Simulation summary

hybrid DFT (HSE06) gives Cl on C's site next to Sc on Si's site in 4H-SiC (P63mc) (4H polytype, charge -1, spin 1/2, on the hexagonal site of C and the quasi-cubic site of Si, about C1 symmetry, nucleus: Si with 3 C at 1.83 to 1.84 Å, 1 Cl at 2.38 Å and 3 Si at 2.63 to 2.64 Å, with the most spin) (remark: the isotropic part lacks core polarization) an isotropic ²⁹Si hyperfine coupling a of -101 MHz and an axial ²⁹Si hyperfine coupling b (A∥ = a + 2b) of -44.3 MHz.

r²SCAN on HSE06 geometries gives a Ga dopant on a Si site paired with a Zr dopant on a Si site in alpha-quartz silica (P3<sub>2</sub>21, no. 154) (charge 0, spin 1/2, about C1 symmetry, nucleus: Si with 4 O at 1.60 to 1.62 Å, 3.46 Å from the atom with the most spin) (remark: HSE06, which gave the structure, may spread the hole too far; the isotropic part lacks core polarization) an isotropic ²⁹Si hyperfine coupling a of 11.5 MHz and an axial ²⁹Si hyperfine coupling b (A∥ = a + 2b) of -0.65 MHz.

hybrid DFT (HSE06) predicts that substitutional Au paired with vanadium in an interstitial position in silicon (charge +2, spin 1, about C2v symmetry, nucleus: Si with 4 Si at 2.34 to 2.35 Å, 4.8 Å from the atom with the most spin, mean of 2 alike) (remark: the isotropic part lacks core polarization) has an isotropic ²⁹Si hyperfine coupling a of -11.9 MHz and an axial ²⁹Si hyperfine coupling b (A∥ = a + 2b) of -1.38 MHz.

DD-PBE0 on HSE06 geometries gives an O dopant on a N site paired with a Si antisite on the N site in β-silicon nitride (charge -1, spin 1/2, on the N site with 3 Si at a mean 1.74 Å and the N site with 3 Si at a mean 1.74 Å, about C1 symmetry, nucleus: Si with 3 N at 1.74 to 1.78 Å and 1 Si at 2.19 Å, 4.72 Å from the atom with the most spin) (remark: the isotropic part lacks core polarization) an isotropic ²⁹Si hyperfine coupling a of -244 MHz and an axial ²⁹Si hyperfine coupling b (A∥ = a + 2b) of -15.8 MHz.

hybrid DFT (HSE06) gives Si on Hf's site next to a vacancy of Hf in HfSiO4 (I41/amd) (charge -1, spin 1/2, about C1 symmetry, nucleus: Si with 4 O at 1.59 to 1.67 Å, part of the defect, 3.94 Å from the atom with the most spin) (remark: the isotropic part lacks core polarization) an isotropic ²⁹Si hyperfine coupling a of 0.01 MHz and an axial ²⁹Si hyperfine coupling b (A∥ = a + 2b) of -0.22 MHz.